DFT results

At the RPBE ΔSCF on r2SCAN+rVV10 geometries level, a Ge atom (bonded to 4 Cl) of intact adsorbed GeCl4 on O(2×2)/Ru(0001) surface with hcp-site O at 1/4 ML coverage (coverage 0.99 × 10¹⁴ cm⁻²) (remark: not checked against measurements; a 3p hole stands in for the 3d one; at best metastable, as a reacted form is lower) shows a core-level Ge 3d5/2 binding-energy shift (relative to Ge bonded to 4 Cl in gaseous GeCl4, after adding the adsorbate-free surface's work function) of -2.92 eV.